Simulation summary

Within PBE, a neutral B-site vacancy (V_B) in B27-titanium monoboride (32-atom host supercell) is found to have a density of states within about 0.4 eV of the Fermi energy of 0.608 states/eV per atom.
A neutral C antisite on the Si site (C_Si) (3-fold site) in Si2CGe in No. 156 (36-atom host supercell) was studied in PBEsol, where its density of states within about 0.4 eV of the Fermi energy equals 0.268 states/eV per atom.
rocksalt cadmium oxide was studied in PBE+D4, where its density of states within about 0.4 eV of the Fermi energy equals 0.045 states/eV per atom.
Ni3CoFe8Mn4 in No. 107 was studied in r2SCAN, where its density of states within about 0.4 eV of the Fermi energy equals 0.659 states/eV per atom, its spin polarization near E_F equals -53.83 %, its largest local magnetic moment (spin contribution) equals 3.439 μ_B and its mixing energy relative to MnFe2Co and MnFe2Ni in the P4mm structure equals -3.589 meV per atom.
Within PBE, a substitutional Al impurity at the In site (Al_In) in Heusler InAu2Lu (12.5% Al-doped) is found to have a density of states within about 0.4 eV of the Fermi energy of 0.368 states/eV per atom.
Within PBEsol, a neutral Si-site vacancy (V_Si) (site 1 of 6) in TaTi3Si8 in No. 8 (24-atom host supercell) is found to have a density of states within about 0.4 eV of the Fermi energy of 0.291 states/eV per atom.
NbMo2Al in Ama2 was studied in PBEsol (remark: doubtful), where its density of states within about 0.4 eV of the Fermi energy equals 0.630 states/eV per atom.
Within PBEsol, a substitutional As impurity at the Sn site (As_Sn) (next to 4 Sn) in Sn2Si in No. 74 (1 in every 20 substituted) is found to have a density of states within about 0.4 eV of the Fermi energy of 0.153 states/eV per atom.
Within PBE, C substituting for N (next to 2 Mo and 4 Nb) in NbMoN2 in Pmm2 (12.5% C) is found to have a density of states within about 0.4 eV of the Fermi energy of 0.320 states/eV per atom.
Within r2SCAN, Rh3Co7 in P3m1 is found to have a density of states within about 0.4 eV of the Fermi energy of 0.933 states/eV per atom, a spin polarization near E_F of -41.95 % and a largest local magnetic moment (spin contribution) of 2.107 μ_B.
Within r2SCAN, B2 ZnAg is found to have a density of states within about 0.4 eV of the Fermi energy of 0.225 states/eV per atom.
A substitutional Au impurity at the Pt site (Au_Pt) in Al2PtRu in No. 225 (1 in every 8 substituted) was studied in PBEsol, where its density of states within about 0.4 eV of the Fermi energy equals 0.379 states/eV per atom.
Within r2SCAN+rVV10, a substitutional Hf impurity at the Ti site (Hf_Ti) (3-fold site) in α-titanium aluminum carbide 312 (1 in every 24 substituted) is found to have a density of states within about 0.4 eV of the Fermi energy of 0.293 states/eV per atom.
Within PBEsol, a substitutional Ti impurity at the Ta site (Ti_Ta) in MoTaN2 in No. 187 (1 in every 9 substituted) is found to have a density of states within about 0.4 eV of the Fermi energy of 0.399 states/eV per atom.
Within r2SCAN, a neutral Ca-site vacancy (V_Ca) in infinite-layer CuCaO2 (32-atom host supercell) is found to have a density of states within about 0.4 eV of the Fermi energy of 0.257 states/eV per atom.
Within PBE, a neutral Ru-site vacancy (V_Ru) in Al2NiRu in No. 123 (32-atom host supercell) is found to have a density of states within about 0.4 eV of the Fermi energy of 0.416 states/eV per atom.
A neutral Sc-site vacancy (V_Sc) in cubic Laves phase Ir2Sc (24-atom host supercell) was studied in PBEsol, where its density of states within about 0.4 eV of the Fermi energy equals 0.786 states/eV per atom.
Within r2SCAN+SOC, a neutral C vacancy (next to 3 Hf and 3 Ta) in TaNb2HfC3 in R3m (28-atom cell) is found to have a density of states within about 0.4 eV of the Fermi energy of 0.420 states/eV per atom.
Within PBE, a neutral Sn-on-Nb antisite in NbSnS2 in P63/mmc (32-atom cell) is found to have a density of states within about 0.4 eV of the Fermi energy of 0.395 states/eV per atom.
TiCoNiSi6 in P3m1 was studied in PBE, where its density of states within about 0.4 eV of the Fermi energy equals 0.296 states/eV per atom.
A neutral N vacancy in Zr3CN2 in P-3m1 (24-atom cell) was studied in r2SCAN+rVV10, where its density of states within about 0.4 eV of the Fermi energy equals 0.294 states/eV per atom.
A neutral Ti vacancy (next to 6 S) in TiSSe in P-3m1 (24-atom cell) was studied in PBE+D3(BJ), where its density of states within about 0.4 eV of the Fermi energy equals 0.461 states/eV per atom.
Within PBE, rammelsbergite (NiAs2) in Pnnm is found to have a density of states within about 0.4 eV of the Fermi energy of 0.356 states/eV per atom.
Zr substituting for La in LaAl6 in P4/nbm (1 in 4) was studied in r2SCAN, where its density of states within about 0.4 eV of the Fermi energy equals 0.287 states/eV per atom.